monoclinic HfO$_2$ (P2$_1$/c, No. 14), hafnium-site aluminum paired with hafnium-site titanium, charge 0, spin 1/2, about C1 symmetry, nucleus: O with 1 Al at 2.10 Å, 1 Ti at 2.24 Å and 1 Hf at 2.26 Å, with the most spin by r2SCAN on HSE06 geometries (remark: a lower, rearranged state exists) => ¹⁷O quadrupolar coupling constant C$_Q$ -12.8 MHz, net spin within the atom's Voronoi cell 0.810 electrons
ZnTe:Na (F-43m, [Na] = 1.1×10²¹ cm⁻³, 6.25% of the Zn sublattice), periodic dopants (q = 0), undoped r2SCAN+rVV10 cell by DFT-r2SCAN (remark: the same calculation in HSE06 missed its lab check) => change in conductivity effective mass on including SOC (pristine host, rigid-band model, same hole density) 21 %
a-In–Ga–Zn–O with cation ratio In:Ga:Zn = 1:4:1, In atom (bonded to 5 O; 3.44 Å from the defect) at an O vacancy (charge +2; the missing O was bonded to 2 Ga and 1 Zn; nearest metals Ga at 2.0 Å, Ga at 2.3 Å, Ga at 2.6 Å, Zn at 2.7 Å and In at 3.4 Å) by DFT-r2SCAN (remark: such values missed their lab check, which had only other elements; a learned potential made the glass; includes a lasting rearrangement of the glass) => quadrupole coupling constant C_Q of ¹¹⁵In 209 MHz, asymmetry η$_Q$ of the quadrupole coupling tensor 0.77
gaseous ZrCl(OH)3, name: chlorotrihydroxozirconium by binary-encounter-Bethe (BEB) theory on G0W0 levels//ωB97X-D3(BJ) (remark: not checked against measurements) => maximum total electron ionization cross section σ$_{max}$ 14.1 Å², electron energy at the peak of the ionisation cross section 82 eV
aqueous Sn-O scission with HF$_2$⁻ as the etching species (Sn(OH)$_3$-OSn(OH)$_3$ cluster for SnO$_2$), extra explicit waters: 4, etchant: 1 M, path: new group binds to the metal first by ωB97M-V/SMD//B3LYP-D4 (remark: this method missed its lab check; includes the metal's uptake of water; the metal may hold too few waters; forms with a further bridge, which can be much lower, were left out) => electronic energy of the post-reaction complex with respect to the separated reactants -219.7 kJ mol⁻¹
Ta$_2$N (P-31m, No. 162), vacancy-mediated migration of iron, substitutional on the Ta site, paired with V_Ta by DFT-r2SCAN => q$_{Bader}$(Fe) at the transition state 0.32 e, magnetic moment of Fe at the transition state 2.57 Bohr magnetons, relaxation volume at the saddle point -5.9 Å³, shortest Fe–N separation in the transition-state geometry 2.09 Å, shortest Fe–Ta separation in the transition-state geometry 2.53 Å
non-crystalline In-Ga oxide of metal composition In:Ga = 1:5, In atom (bonded to 6 O; 3.76 Å from the defect) at an O vacancy holding one H (charge +1; as H on metal; the missing O was bonded to 3 Ga; nearest metals Ga at 1.9 Å, Ga at 2.1 Å, Ga at 2.4 Å, Ga at 3.4 Å and Ga at 3.6 Å) by LAK on r2SCAN geometries (remark: such values missed their lab check, which had only other elements; a learned potential made the glass; includes a lasting rearrangement of the glass) => quadrupole coupling constant C_Q of ¹¹⁵In -131 MHz
amorphous Ta$_2$O$_5$ capacitor with TiN(001) electrodes, model's only Ta atom bonded to four O and one N in the amorphous Ta2O5 in a stack by PBEsol on r2SCAN geometries (remark: atoms' shifts narrowly missed their lab check; one small model of the interface; the shift's zero is unsure by a few tenths of an eV) => initial-state Ta 4f binding-energy shift (relative to the mean line 3 to 5.5 Å from the metal in the amorphous Ta2O5) 0.08 eV